Computed values

When orthorhombic Ru2Si (Pnma) is calculated with LAK (remark: not checked against measurements), the a-axis ρ₀λ figure of merit in the constant-mean-free-path approximation is 16.4 ×10⁻¹⁶ Ω m², the ρ₀λ product along b (constant mean free path approximation) is 9.01 ×10⁻¹⁶ Ω m², the product of bulk resistivity and electron mean free path for current along c, with constant mean free path is 14.4 ×10⁻¹⁶ Ω m² and the directionally averaged resistivity–mean free path product, constant-λ approximation is 12.4 ×10⁻¹⁶ Ω m².
We ran HSE on cubic Li2AgIn (F-43m) (remark: not checked against measurements) and found that its resistivity–mean free path product, constant-λ approximation is 9.73 ×10⁻¹⁶ Ω m².
When Ca2MgPd2 (Immm) is calculated with LAK (remark: not checked against measurements), the a-axis ρ₀λ figure of merit in the constant-mean-free-path approximation is 12.3 ×10⁻¹⁶ Ω m², the ρ₀λ product along b (constant mean free path approximation) is 14.2 ×10⁻¹⁶ Ω m², the product of bulk resistivity and electron mean free path for current along c, with constant mean free path is 16.8 ×10⁻¹⁶ Ω m² and the directionally averaged resistivity–mean free path product, constant-λ approximation is 14.2 ×10⁻¹⁶ Ω m².
We ran HSE on tetragonal LaAuAl3 (I4mm) (r2SCAN lattice parameters and atomic positions) and found that its a-axis ρ₀λ figure of merit in the constant-mean-free-path approximation is 22.1 ×10⁻¹⁶ Ω m², its product of bulk resistivity and electron mean free path for current along c, with constant mean free path is 24.1 ×10⁻¹⁶ Ω m² and its ρλ (constant λ, from direction-averaged σ) is 22.7 ×10⁻¹⁶ Ω m².
We ran TASK on cubic LiRhGa2 (Fm-3m) (remark: not checked against measurements) and found that its resistivity–mean free path product, constant-λ approximation is 8.23 ×10⁻¹⁶ Ω m².
We ran r2SCAN with spin–orbit coupling on hexagonal BaMo3Se3 (P63/m) (r2SCAN lattice parameters and atomic positions) and found that its a-axis ρ₀λ figure of merit in the constant-mean-free-path approximation is 174 ×10⁻¹⁶ Ω m², its product of bulk resistivity and electron mean free path for current along c, with constant mean free path is 14.8 ×10⁻¹⁶ Ω m² and its ρλ (constant λ, from direction-averaged σ) is 38.0 ×10⁻¹⁶ Ω m².
We ran LAK on hexagonal ZrBe2 (P6/mmm) (remark: not checked against measurements; the lattice has imaginary phonons at 295 K in one or more functionals) and found that its a-axis ρ₀λ figure of merit in the constant-mean-free-path approximation is 11.8 ×10⁻¹⁶ Ω m², its product of bulk resistivity and electron mean free path for current along c, with constant mean free path is 6.98 ×10⁻¹⁶ Ω m² and its directionally averaged resistivity–mean free path product, constant-λ approximation is 9.60 ×10⁻¹⁶ Ω m².
We ran LAK on hexagonal lithium monoboride (LiB) (P63/mmc) (r2SCAN lattice parameters and atomic positions) (remark: the lattice has imaginary phonons at 295 K in one or more functionals) and found that its a-axis ρ₀λ figure of merit in the constant-mean-free-path approximation is 65.8 ×10⁻¹⁶ Ω m², its product of bulk resistivity and electron mean free path for current along c, with constant mean free path is 7.15 ×10⁻¹⁶ Ω m² and its ρλ (constant λ, from direction-averaged σ) is 17.6 ×10⁻¹⁶ Ω m².